{"compound": "tetragonal ordered In₀.₂Ga₀.₈As", "space_group": "I-4m2", "method": "DFT-r2SCAN", "V/N [Å3/atom]": 23.8}
{"compound": "dehydroxylated pyrophyllite (Al₂Si₄O₁₁)", "system": "+0.75% strain applied along the [010] axis", "method": "r2SCAN+D3(BJ)", "remark": "without LO-TO splitting", "highest Γ-point phonon frequency [cm^-1]": 1136}